Simulation summary

## reconstructed clean monoclinic HfO2(001) after O → 2 Cl replacement at a density of 2.8 per nm², recoil ejection of Hf from the surface, 0 K, 1.06 nm² cell, Hf kicked outward along the normal, 4 Hf-O and 2 Hf-Cl bonds to the surface, 3.39 Å below the topmost atom
r2SCAN molecular dynamics results
remark: not checked against measurements; may be off, as the trajectory didn't conserve energy well; it passes close to another atom; from the kinematics of one elastic head-on hit from behind, so not a sputtering threshold
E_min for He ions to deliver the threshold recoil: 173 eV
E_min for Ne ions to deliver the threshold recoil: 40.7 eV
E_min for Ar ions to deliver the threshold recoil: 24.8 eV
E_min for Kr ions to deliver the threshold recoil: 17.1 eV
E_min for Xe ions to deliver the threshold recoil: 15.2 eV
min. e-beam energy for threshold recoil: 712 keV

## H-covered Si(111) (one H on each first-layer Si) after incorporating 3.5 HCl units per nm² of surface, recoil ejection of H from the surface, H knocked outward at 0° to the surface normal, starting 0.20 Å below the highest atom, 1 H-Si bond to the substrate, 1.15 nm² supercell at 0 K
r2SCAN molecular dynamics results
remark: this method missed its lab check on differences between elements' cohesive energies; from the kinematics of one elastic head-on hit from behind, so not a sputtering threshold
E_min for He ions to deliver the threshold recoil: 6.59 eV
E_min for Ne ions to deliver the threshold recoil: 23.4 eV
E_min for Ar ions to deliver the threshold recoil: 44.1 eV
E_min for Kr ions to deliver the threshold recoil: 90.2 eV
E_min for Xe ions to deliver the threshold recoil: 140 eV
min. e-beam energy for threshold recoil: 1.95 keV